Computed values

compound & space group & method & electron effective mass m* [m_e] \\
\hline
CaAu2GeS2Se2 & C2, no. 5 & rev-vdW-DF2 & 0.32 \\